Simulation summary

SiO2(101) (α-cristobalite, 4.9 single silanols/nm²), reaction O-H* + SiMe(OMe)3 + H2O → O-SiMe(OMe)2* + MeOH + H2O (first ligand exchange), simulation cell of area 1.63 nm²; r²SCAN+rVV10; H-O distance at the transition state (a bond that the reaction forms, shorter of two): 1.14 Å; H-O distance at the transition state (a bond that the reaction forms, longer of two): 1.73 Å; TS bond length of the new Si-O bond: 1.83 Å; transition-state O-H bond length, shorter of the two bonds broken: 1.00 Å; interatomic O-H distance at the TS for the longer of two bonds that break: 1.26 Å; TS bond length of the scissile Si-O bond: 1.84 Å
adsorbate-free Nb(110), reaction H2O → OH* + H* (dissociative adsorption), surface supercell of 1.23 nm²; r²SCAN+rVV10; d(H–O) at the TS (bond cleaved): 1.10 Å; lower bound on ν‡ (imaginary mode, absolute value): 489 1/cm
hydroxylated anatase TiO2(001) (4.7 terminal OH nm⁻²), reaction O-H* + O-Ti(OMe)3* → (O)2Ti(OMe)2* + MeOH (later ligand exchange; following O-H* + Ti(OMe)4 → O-Ti(OMe)3* + MeOH; the grafted Ti is bonded to one O and one OH of the surface), surface supercell of 1.28 nm²; r²SCAN+rVV10; transition-state interatomic distance of the H–O bond made in the reaction: 1.20 Å; transition-state interatomic distance of the Ti–O bond made in the reaction: 2.29 Å; d(O–H) at the TS (bond cleaved): 1.18 Å; d(Ti–O) at the TS (bond cleaved): 2.00 Å; lower bound on ν‡ (imaginary mode, absolute value): 340 1/cm